First-principles data

Formula & Space group & System & Theory & N(E) within ~0.2 eV of E_F [states/eV per atom] \\
\hline
Al3 Ni1 Ru2 & P4/mmm, tetragonal & (101) slab, film thickness 8.4 Å & WC & 0.651 \\